Sr3TiRuO7 (space group I4mm), (001) face, O termination above Sr by DFT-r2SCAN => mean surface energy 0.75 J/m², mean tensile surface stress averaged over directions 1.3 N/m
Si, complex formed by an Au substitutional and interstitial C (Au(Si)–C(i)) by DFT-HSE06 (remark: Au_Si–C_i can rearrange into a lower defect; shallow levels aren't counted) => lowest stable charge -2 e
K2Na(NH2)3 (space group P42/m), (100) surface, ending in 2 H over 2 H, 2 N, 2 H, NaN (out of NaNH2) and 4 K, from the bulk band edges by DFT-r2SCAN => ionization potential 4.97 eV
CoRu (space group Pmma), neutral Co vacancy, Co-rich by DFT-r2SCAN => formation energy 1.76 eV
Bi2Te3 (space group C2/m), substitutional Sb impurity at the Te site (Sb(Te)), site 4i at 0.43 0 0.14 by DFT-HSE06 => transition level above valence band (+1/0) 0.54 eV, transition level below conduction band (+1/0) 0.00 eV
Ca2Ni3O8 (space group C2/m), (100) face, Ca termination above 4 O by r2SCAN+U => outer atoms move out from slab middle (Ca) -0.36 Å
ZnO, interstitial H (H(i)) by DFT-HSE06 => transition level below conduction band (+1/0) 0.03 eV [expt.: ZnO (P63mc): defect level below the conduction band 46 meV (for H, donor, interstitial)]
AgCuAl2Te4 (space group I-4), (102) face, AgCuAl2Te3 termination above Te, from the bulk band edges by DFT-HSE06 => electron affinity 3.42 eV
Pd3PtS4 (space group P42/m), (100) face, a half-occupied layer of Pd termination above Pd and 2 S, from the bulk band edges by DFT-HSE06 => electron affinity 4.98 eV
foordite SnNb2O6, substitutional N impurity at the O site (N(O)), site 8f at 0.22 0.06 0.35 by DFT-HSE06 (remark: further charges may be stable) => transition level above valence band (0/-1) 0.33 eV, transition level below conduction band (0/-1) 2.17 eV
4H-SiC, substitutional Rh impurity at the C site (Rh(C)), site 2a at 0 0 0.19 by r2SCAN with HSE06 band edges => zero phonon line (hole capture at charge 0) 2.53 eV, relaxation energy (hole capture at charge 0) 0.97 eV, mean phonon energy (hole capture at charge 0) 49 meV, classical barrier to nonradiative capture (hole capture at charge 0) 0.62 eV, emission peak if radiative (hole capture at charge 0) 1.56 eV, emission width at 300 K (hole capture at charge 0) 0.60 eV
tetragonal SrHfO3 (space group I4/mcm), self-trapped hole by DFT-r2SCAN (remark: The perfect crystal gains by a distortion that a defect or a carrier set off in another calculation, so it is probably unstable at 0 K, and these numbers are for the undistorted form) => trapping energy 0.49 eV, level above valence band 1.56 eV, distortion energy 1.07 eV, hopping barrier 0.06 eV
Sr3WO6 (space group R-3), Li on Sr's site, in the growth that favours it most by r2SCAN with HSE06 band edges => formation energy with Fermi level in mid gap 0.88 eV
MgNiO2 (space group P4/mmm), (210) face, MgO termination above NiO, from the bulk band edges by DFT-HSE06 => ionization potential 5.60 eV
wurtzite BeO (space group P63mc), F on O's site next to F on O's site by DFT-HSE06 => binding energy (positive if they attract) (Fermi level at the valence band's top) -0.72 eV, binding energy (positive if they attract) (Fermi level at mid-gap) -0.72 eV, binding energy (positive if they attract) (between neutral defects) 2.27 eV
SrCa4O5 (space group C2/m), missing O atom (V(O)), site 2c at 0 0 0.5, in the growth that favours it most by r2SCAN with HSE06 band edges (remark: further charges may be stable) => formation energy with Fermi level in mid gap -0.07 eV